initially bare m-WO3(001) at an oxygen replacement density of 5.5 nm⁻², with 2 Br taking the place of each O, in-plane supercell area: 1.08 nm2; r2SCAN+rVV10 (remark: a rebuilt layer, which a real surface needn't reach; from a provisional projection); mean ICOHP of the intact back bonds to O before the modification (lifted surface W bonded to 2 Br of the added atoms) -6.19 eV; mean ICOHP of the intact back bonds to O after the modification (lifted surface W bonded to 2 Br of the added atoms) -6.41 eV
otherwise bare Y2O3(111) slab in the bixbyite structure carrying 3.1 adsorbed HBr per nm², in-plane supercell area: 1.94 nm2; r2SCAN+rVV10 (remark: a rebuilt layer, which a real surface needn't reach; from a provisional projection); mean ICOHP of the intact back bonds to O before the modification (surface Y bonded to 1 Br of the added atoms) -3.86 eV; mean ICOHP of the intact back bonds to O after the modification (surface Y bonded to 1 Br of the added atoms) -3.44 eV
initially bare rutile SnO2(110), after replacing 1.6 O per nm² by 2 F each, 1.29 nm² cell; r2SCAN+rVV10 (remark: from a provisional projection; sensitive to the slab's thickness); mean ICOHP of the intact back bonds to O before the modification (surface Sn bonded to 1 F of the added atoms) -4.54 eV; mean ICOHP of the intact back bonds to O after the modification (surface Sn bonded to 1 F of the added atoms) -4.69 eV
hydroxylated (111) surface of MgO bearing 13.1 bridging OH groups per nm², following uptake of 6.6 HCl molecules per nm², in-plane supercell area: 0.92 nm2; r2SCAN+rVV10 (remark: a rebuilt layer, which a real surface needn't reach; from a provisional projection); mean ICOHP of the intact back bonds to O before the modification (surface Mg bonded to 1 Cl of the added atoms) -1.42 eV; mean ICOHP of the intact back bonds to O after the modification (surface Mg bonded to 1 Cl of the added atoms) -1.38 eV
bare m-ZrO2(001) + 2.8 HBr(ads)/nm² in a rearranged geometry, in-plane supercell area: 1.07 nm2; r2SCAN+rVV10 (remark: a rebuilt layer, which a real surface needn't reach; from a provisional projection); mean ICOHP of the intact back bonds to O before the modification (surface Zr bonded to 1 Br of the added atoms) -4.83 eV; mean ICOHP of the intact back bonds to O after the modification (surface Zr bonded to 1 Br of the added atoms) -4.52 eV
initially bare α-Al2O3(1-102) with 4.1 × 10¹⁴ O atoms/cm² each replaced by 2 Cl, in-plane supercell area: 1.22 nm2; r2SCAN+rVV10 (remark: a rebuilt layer, which a real surface needn't reach; from a provisional projection); mean ICOHP of the intact back bonds to O before the modification (surface Al bonded to 1 Cl of the added atoms) -4.71 eV; mean ICOHP of the intact back bonds to O after the modification (surface Al bonded to 1 Cl of the added atoms) -4.86 eV
initially clean TiO2-terminated tetragonal SrTiO3(001) slab with 5.0 HBr per square nanometre adsorbed, in-plane supercell area: 1.21 nm2; r2SCAN+rVV10 (remark: a rebuilt layer, which a real surface needn't reach; from a provisional projection); mean ICOHP of the intact back bonds to O before the modification (surface Ti bonded to 1 Br of the added atoms) -4.91 eV; mean ICOHP of the intact back bonds to O after the modification (surface Ti bonded to 1 Br of the added atoms) -4.58 eV